First-principles data

We ran rev-vdW-DF2 on a sheet of Tl2O in R-3m (1 layer) and found that its conduction-band effective mass is 0.11 mₑ.
We ran revPBE on ordered Sr0.5Ca0.5Au2O4 in I-4, tetragonal and found that its conduction-band effective mass is 3.09 mₑ.